DFT results

| crystal | space group | system | theory | result |
|---|---|---|---|---|
| ZnGa2SiAs4 | I-42m | - | HSE06 hybrid DFT | unit cell dimension a 5.658 Å; c 11.15 Å; mass per unit volume 4.957 g cm⁻³; average nearest-neighbor distance 2.403 Å; average bond length from Ga to its 4 closest atoms 2.458 Å |
| tetragonal SrMgZnGa2 | I-4m2 | gallium-site aluminum, 25% Al | r2SCAN meta-GGA | unit cell dimension a 4.426 Å; c 11.34 Å; average nearest-neighbor distance at the 5-coordinate dopant site 2.695 Å; volume change per atom 1.465 % |
| tetragonal Ta3Nb4Fe | P4/mmm | niobium-site vanadium (14-fold site), 1 in 16 | DFT (PBEsol) | unit cell dimension a 3.207 Å; c 12.86 Å; average nearest-neighbor distance at the 14-coordinate dopant site 2.890 Å; volume change per atom -0.836 % |
| trigonal Co5Pt3Ni6 | P3m1 | - | r2SCAN meta-GGA | unit cell dimension a 2.592 Å; c 28.79 Å |